Calculations on HgPbO₂ (R-3m, #166) with vdW-DF-cx yield a crystal density of 8.90 g/cc and a formation energy ΔE_cp relative to the most competing phases of 47 meV atom⁻¹. Calculations on Ga3SiCN3 (Pm) with r2SCAN yield a crystal density of 5.39 g/cc, a formation energy ΔE_cp relative to the most competing phases of 192 meV atom⁻¹ and a cohesive energy of 4.83 eV/atom. Calculations on Zr₁₆HfSi₇ (I422, #97) with r2SCAN yield a crystal density of 6.39 g/cc, a formation energy ΔE_cp relative to the most competing phases of 63 meV atom⁻¹, a cohesive energy of 6.08 eV/atom and a density of states at the Fermi energy of 0.77 per eV per atom. Calculations on AlU₂ (P6/mmm, #191) with r2SCAN yield a crystal density of 15.19 g/cc, a formation energy ΔE_cp relative to the most competing phases of 21 meV atom⁻¹, a cohesive energy of 4.96 eV/atom and a density of states at the Fermi energy of 1.43 per eV per atom. With r2SCAN, we obtain for magnetite (Fe3O4) (Fd-3m) a crystal density of 5.28 g/cc, a formation energy ΔE_cp relative to the most competing phases of -31 meV atom⁻¹, a cohesive energy of 5.26 eV/atom and a density of states at the Fermi energy of 0.45 per eV per atom. When it is measured, the density is 5100 kg/m³ (magnetite, 293 K) and the cohesive energy is 5 eV per atom (heat of atomization of crystalline solid). With r2SCAN, we obtain for KNaSmNbO5 (P4/nmm) a crystal density of 4.81 g/cc and a formation energy ΔE_cp relative to the most competing phases of -14 meV atom⁻¹. With r²SCAN+rVV10, we obtain for BiAlB₂O₆ (R-3, #148) a crystal density of 5.81 g/cc, a formation energy ΔE_cp relative to the most competing phases of 6 meV atom⁻¹ and a cohesive energy of 6.13 eV/atom. Calculations on gallia (Cc, #9) with r²SCAN+rVV10 yield a crystal density of 4.60 g/cc, a formation energy ΔE_cp relative to the most competing phases of 195 meV atom⁻¹ and a cohesive energy of 4.87 eV/atom. Experiment gives Ga2O3 (C2/m) a cohesive energy of 4.94 eV per atom (heats of formation). Experiment gives Ga2O3 (α (corundum type), R-3c) a density of 6.4762 g/cm³ (297 K, X-ray density). Calculations on WCsN₂ (Fd-3m, #227) with r²SCANh yield a crystal density of 6.95 g/cc. With r2SCAN, we obtain for CaYIr4 (F-43m) a crystal density of 13.96 g/cc, a formation energy ΔE_cp relative to the most competing phases of -2 meV atom⁻¹, a cohesive energy of 6.50 eV/atom and a density of states at the Fermi energy of 0.89 per eV per atom. Calculations on MoLa₂N₃ (Immm, #71) with r2SCAN yield a crystal density of 7.26 g/cc, a formation energy ΔE_cp relative to the most competing phases of 37 meV atom⁻¹, a cohesive energy of 5.91 eV/atom and a density of states at the Fermi energy of 0.45 per eV per atom. Calculations on Cu₂GeSe₂S (Cc, #9) with r2SCAN yield a crystal density of 5.28 g/cc, a formation energy ΔE_cp relative to the most competing phases of 10 meV atom⁻¹ and a cohesive energy of 3.61 eV/atom. With r2SCAN, we obtain for magnesium orthovanadate (C2/m, #12) a crystal density of 3.55 g/cc and a cohesive energy of 5.70 eV/atom. Experimentally, Mg3V2O8 (orthorhombic, Cmce) has a density of 3.473 g/cm³ (calculated crystallographic density). Calculations on SnCoEr (Pnma, #62) with r2SCAN yield a crystal density of 9.36 g/cc, a formation energy ΔE_cp relative to the most competing phases of 27 meV atom⁻¹ and a density of states at the Fermi energy of 0.53 per eV per atom. Calculations on NiGeB₂O₆ (R-3, #148) with r2SCAN yield a crystal density of 4.84 g/cc, a formation energy ΔE_cp relative to the most competing phases of -6 meV atom⁻¹ and a cohesive energy of 5.87 eV/atom. Calculations on NaCl-type neodymium monobismuthide with r²SCAN+rVV10 yield a crystal density of 8.64 g/cc and a density of states at the Fermi energy of 0.118 per eV per atom.